When SrBaRu2O6 (P4/mmm) (-1% biaxial strain in the (001) plane) is calculated with DFT (PBEsol), the out-of-plane strain ε⊥ for the (001) orientation is 0.722 %. When CdAs₂ (cadmium diarsenide) (I4₁22) ((001) biaxial strain, ε = +2%) is calculated with DFT (PBEsol), the out-of-plane strain ε⊥ for the (001) orientation is -1.584 %. We ran DFT (PBEsol) on Sr₂NbTiO₆ (P4/mmm) ((001) biaxial strain, ε = -1%) and found that its out-of-plane strain ε⊥ for the (001) orientation is 0.546 %. When NaLiCl2 (P4/mmm) (-4.5% biaxial strain in the (001) plane) is calculated with DFT (PBE), the out-of-plane strain ε⊥ for the (001) orientation is 3.039 %. We ran DFT (PBE) on Si2CGe (P-4m2) (+1% biaxial strain in the (001) plane) and found that its out-of-plane strain ε⊥ for the (001) orientation is -0.855 %. We ran DFT (PBEsol) on MoFe2Al (I4/mmm) (+0.75% biaxial strain in the (001) plane) and found that its out-of-plane strain ε⊥ for the (001) orientation is -0.567 %. When RuCoSi₂ (P4/mmm) ((001) biaxial strain, ε = +1.5%) is calculated with DFT (PBEsol), the out-of-plane strain ε⊥ for the (001) orientation is -0.931 %. We ran DFT (PBEsol) on Ba₂TiSnO₆ (P4/mmm) ((001) biaxial strain, ε = -1.5%) and found that its out-of-plane strain ε⊥ for the (001) orientation is 1.039 %. When Ba2FeNbO6 (P4/mmm) (-0.75% biaxial strain in the (001) plane) is calculated with DFT (PBEsol), the out-of-plane strain ε⊥ for the (001) orientation is 0.786 %. We ran DFT (PBE) on CuMnSb (I-4m2) ((001) biaxial strain, ε = +1%) and found that its out-of-plane strain ε⊥ for the (001) orientation is -1.135 %. We ran DFT (PBEsol) on Ga2AlP3 (I-4m2) (+0.75% biaxial strain in the (001) plane) and found that its out-of-plane strain ε⊥ for the (001) orientation is -0.710 %. We ran DFT (PBEsol) on GeSc₂Te₄ (I-4m2) ((001) biaxial strain, ε = +1.6%) and found that its out-of-plane strain ε⊥ for the (001) orientation is -0.309 %. We ran DFT (PBE) on ordered Sn₀.₁Si₀.₄Ge₀.₅ (I-4m2) ((001) biaxial strain, ε = -3.6%) and found that its out-of-plane strain ε⊥ for the (001) orientation is 2.594 %. We ran DFT (r2SCAN) on Nb₂CN (P4/mmm) ((001) biaxial strain, ε = +1%) and found that its out-of-plane strain ε⊥ for the (001) orientation is -0.487 %. We ran DFT (PBEsol) on rutile-type ruthenium(IV) oxide ((001) biaxial strain, ε = -2.4%) and found that its out-of-plane strain ε⊥ for the (001) orientation is 1.763 %. When Gd₂SiMoO₈ (I-4) ((001) biaxial strain, ε = -1.5%) is calculated with DFT (PBEsol), the out-of-plane strain ε⊥ for the (001) orientation is 1.374 %. When TaW₆ (I4/mmm) ((001) biaxial strain, ε = -1.5%) is calculated with DFT (PBE), the out-of-plane strain ε⊥ for the (001) orientation is 1.252 %. When Nb₃V₂N₅ (I4/mmm) ((001) biaxial strain, ε = -1%) is calculated with DFT (PBEsol), the out-of-plane strain ε⊥ for the (001) orientation is 0.678 %. When gamma-Nb₄N₃ (I4/mmm) ((001) biaxial strain, ε = -2.4%) is calculated with DFT (PBEsol), the out-of-plane strain ε⊥ for the (001) orientation is 1.065 %. When Rb₂MgZnF₆ (P4/mmm) ((001) biaxial strain, ε = -0.75%) is calculated with DFT (PBEsol), the out-of-plane strain ε⊥ for the (001) orientation is 0.600 %. We ran DFT (PBEsol) on Ba3SnS5 (I4/mcm) (+1% biaxial strain in the (001) plane) and found that its out-of-plane strain ε⊥ for the (001) orientation is -0.914 %. When Pb₄C₃Ge (P-4m2) ((001) biaxial strain, ε = +1.5%) is calculated with DFT (PBEsol), the out-of-plane strain ε⊥ for the (001) orientation is -1.666 %. When TiWO4 (I-4m2) (-2.25% biaxial strain in the (001) plane) is calculated with DFT (r2SCAN), the out-of-plane strain ε⊥ for the (001) orientation is 0.969 %. We ran DFT (PBEsol) on GeSi2O6 (C2) (+3% biaxial strain in the (001) plane) and found that its out-of-plane strain ε⊥ for the (001) orientation is -1.130 %.